According to HSE06 at r2SCAN's lattice, the Ni–Al complex (Ni_i–Al_Si) in Si (elemental silicon) (Cs-symmetric defect, net charge -1) has a mean distance from Al to 2 Si neighbours (for the defect's Al, 64-site cell, one k-point) of 2.393 Å.